Calculated properties

compound	space group	case	theory	work function [eV]
tetragonal BaPtPdIn₂	P4/nmm, #129	(100) surface, 4.7 Å film	GGA-PBEsol	2.8
rhombohedral YRhAl₄Ge₂	R3̄m, #166	(112̄0) surface, 6.1 Å film	r²SCAN	4.4
orthorhombic Sr₂FeO₃	Immm, #71	(010) surface, 7.6 Å film	GGA-PBEsol	2.1
Hf5Mn4Ru	P4/mmm	(110) surface, 8.9 Å film	r²SCAN	4.3